Relaxed structures from a DFT study of F on O's site in BeO (P63mc)

They can include metastable forms and reference structures, such as a clean host or a free molecule. Learned potentials proposed many of the starting structures, and made any amorphous part.

A periodic cell (Be112FO111, charge -3), relaxed in HSE06:
224
Lattice="-1.3454 -11.6513 4.3706 -9.4176 -6.9908 -4.3706 9.4176 2.3303 -8.7411" pbc="T T T"
O -0.02 -7.806 -11.463
O 1.284 -5.551 -11.471
O -1.348 -5.448 -11.461
Be 1.334 -3.977 -10.962
Be -0.02 -6.261 -10.929
O -1.321 -13.211 -9.273
O 0.018 -10.894 -9.273
O -1.335 -8.566 -9.268
O 1.341 -8.546 -9.28
O -2.678 -6.229 -9.275
O -0.009 -6.234 -9.271
O 2.684 -6.22 -9.282
O 1.329 -3.906 -9.278
O 4.008 -3.852 -9.231
O 5.415 -1.524 -9.206
Be -4.031 -5.455 -8.767
Be 1.349 -5.442 -8.755
Be 4.027 -5.4 -8.793
Be -1.33 -14.773 -8.747
Be 0.062 -12.466 -8.701
Be -1.319 -10.12 -8.722
Be 1.363 -10.105 -8.746
Be -2.682 -7.787 -8.741
Be 0.003 -7.78 -8.738
Be 2.694 -7.762 -8.747
Be -1.34 -5.447 -8.746
Be 0.014 -3.112 -8.748
Be 2.673 -3.082 -8.706
Be 5.345 -3.063 -8.74
Be 6.715 -0.765 -8.749
Be 8.07 1.549 -8.748
O -1.36 -14.785 -7.098
O 0.041 -12.465 -7.073
O -2.665 -12.438 -7.09
O -4.016 -10.116 -7.091
O -1.317 -10.118 -7.077
O 1.356 -10.066 -7.095
O 4.04 -10.062 -7.06
O -5.374 -7.79 -7.11
O -2.673 -7.787 -7.096
O 0.002 -7.767 -7.088
O 2.693 -7.755 -7.087
O 5.385 -7.751 -7.091
O -4.016 -5.473 -7.148
O -1.337 -5.441 -7.101
O 1.345 -5.442 -7.089
O 4.038 -5.436 -7.091
O 6.729 -5.432 -7.09
O 0.008 -3.109 -7.089
O 5.382 -3.108 -7.065
O 8.066 -3.122 -7.09
O 6.737 -0.775 -7.072
O 2.681 -3.126 -7.033
O 4.033 -0.758 -6.96
Be -2.683 -15.546 -6.565
Be -4.013 -13.202 -6.565
Be -1.286 -13.232 -6.55
Be -5.366 -10.876 -6.561
Be -2.658 -10.887 -6.553
Be -4.026 -8.557 -6.56
Be -1.33 -8.567 -6.552
Be 1.355 -8.54 -6.552
Be -5.366 -6.239 -6.579
Be -2.678 -6.233 -6.567
Be 0.005 -6.216 -6.558
Be 2.7 -6.207 -6.565
Be 5.38 -6.204 -6.566
Be -1.333 -3.886 -6.562
Be 4.036 -3.88 -6.559
Be 6.719 -3.88 -6.555
Be 8.058 -1.572 -6.556
Be 2.705 -1.533 -6.57
Be 5.354 -1.533 -6.569
Be 6.734 0.767 -6.551
Be 0.093 -10.938 -6.517
Be 4.041 -8.551 -6.548
Be 1.35 -3.886 -6.545
Be 2.569 -10.938 -6.351
Be 1.542 -12.962 -6.241
O -5.354 -6.252 -4.972
O -5.376 -15.527 -4.905
O -2.688 -15.545 -4.915
O -6.728 -13.203 -4.916
O -4.035 -13.202 -4.922
O -1.369 -13.206 -4.891
O -5.377 -10.877 -4.916
O -2.684 -10.882 -4.903
O -0.005 -10.853 -4.855
O 5.384 -10.851 -4.887
O -6.743 -8.563 -4.93
O -4.017 -8.566 -4.929
O -1.34 -8.546 -4.902
O 1.331 -8.501 -4.893
O 4.061 -8.488 -4.888
O 6.726 -8.536 -4.905
O -2.665 -6.24 -4.934
O 0.004 -6.208 -4.908
O 2.698 -6.201 -4.903
O 5.401 -6.197 -4.904
O -1.322 -3.894 -4.928
O 1.347 -3.89 -4.895
O 4.048 -3.885 -4.894
O 6.746 -3.891 -4.897
O 2.676 -1.561 -4.883
O 5.399 -1.566 -4.884
Be 2.624 -12.32 -4.775
O 2.709 -10.656 -4.725
O 1.208 -13.194 -4.642
Be -6.727 -14.757 -4.383
Be -4.018 -14.755 -4.393
Be -5.375 -12.424 -4.389
Be -2.692 -12.433 -4.37
Be -6.728 -10.101 -4.37
Be -4.03 -10.098 -4.366
Be -1.346 -10.091 -4.36
Be -8.079 -7.786 -4.374
Be -2.696 -7.771 -4.372
Be -0.008 -7.752 -4.369
Be 2.696 -7.756 -4.37
Be 5.398 -7.746 -4.371
Be -6.727 -5.532 -4.403
Be -4.03 -5.456 -4.392
Be -1.352 -5.435 -4.373
Be 1.347 -5.435 -4.371
Be 4.049 -5.431 -4.375
Be 6.758 -5.44 -4.366
Be -0.003 -3.117 -4.358
Be 2.695 -3.107 -4.374
Be 5.398 -3.111 -4.37
Be 1.338 -0.787 -4.371
Be 4.037 -0.786 -4.395
Be -0.053 -12.4 -4.275
Be 1.33 -10.044 -4.297
Be 4.071 -10.036 -4.315
Be -5.383 -7.784 -4.331
Be -2.68 -3.117 -4.343
O -6.839 -5.825 -2.921
O -4.007 -14.754 -2.767
O -8.096 -12.44 -2.755
O -5.373 -12.435 -2.758
O -5.376 -7.979 -2.781
O -4.009 -5.435 -2.799
O -2.52 -3.026 -2.764
O -8.071 -17.1 -2.738
O -6.721 -14.766 -2.748
O -2.695 -12.439 -2.717
O -6.747 -10.16 -2.728
O -4.017 -10.146 -2.723
O -1.359 -10.087 -2.705
O 1.314 -10.071 -2.661
O 4.066 -10.073 -2.667
O -2.693 -7.772 -2.729
O -0.007 -7.759 -2.717
O 2.691 -7.764 -2.713
O 5.389 -7.76 -2.717
O -1.338 -5.437 -2.73
O 1.352 -5.444 -2.721
O 4.047 -5.442 -2.722
O 0.047 -3.113 -2.72
O 2.709 -3.121 -2.723
O 1.346 -0.787 -2.734
O -0.051 -12.398 -2.637
Be -5.329 -15.576 -2.279
Be -6.731 -13.177 -2.252
Be -8.077 -15.558 -2.208
Be -9.422 -13.217 -2.183
Be -4.041 -13.21 -2.189
Be -1.359 -13.209 -2.158
Be -8.083 -10.892 -2.193
Be -5.381 -10.882 -2.193
Be -2.695 -10.885 -2.18
Be 2.69 -10.889 -2.189
Be -6.708 -8.559 -2.22
Be -4.065 -8.549 -2.209
Be -1.368 -8.53 -2.188
Be 1.334 -8.532 -2.171
Be 4.046 -8.537 -2.177
Be -2.752 -6.18 -2.211
Be -0.019 -6.205 -2.194
Be 2.695 -6.213 -2.193
Be -1.354 -3.866 -2.196
Be 1.358 -3.884 -2.189
Be -0.006 -1.559 -2.194
Be 2.694 -1.56 -2.193
Be -0.02 -10.859 -2.148
Be -5.568 -5.537 -2.109
Be -4.564 -3.903 -2.074
O -5.296 -15.608 -0.713
O -6.739 -13.153 -0.658
O -9.461 -17.901 -0.608
O -8.037 -15.559 -0.574
O -4.052 -13.2 -0.552
O -1.364 -13.214 -0.517
O -5.383 -10.872 -0.536
O -2.696 -10.875 -0.532
O -0.013 -10.865 -0.509
O 2.687 -10.861 -0.519
O -4.038 -8.541 -0.537
O -1.354 -8.535 -0.536
O 1.339 -8.531 -0.529
O -2.709 -6.204 -0.539
O -0.012 -6.214 -0.544
O -1.338 -3.887 -0.53
O 1.346 -3.892 -0.543
O -0.014 -1.571 -0.546
Be -6.639 -14.774 -0.331
Be -5.4 -12.44 0.03
Be -2.71 -12.432 0.015
Be -4.045 -10.088 -0.003
Be -1.361 -10.089 0.002
Be 1.346 -10.099 -0.002
Be -0.013 -7.761 -0.005
Be -2.711 -7.748 -0.014
Be -1.372 -5.432 -0.014
Be 1.329 -5.436 -0.019
Be -0.011 -3.119 -0.007
F -6.151 -14.548 1.049
O -1.352 -10.082 1.64
O -0.001 -7.773 1.642
O -2.672 -12.391 1.653
Be -4.045 -13.218 2.176
Be -2.693 -10.865 2.184
Be -0.014 -10.889 2.158
Be -1.344 -8.542 2.189
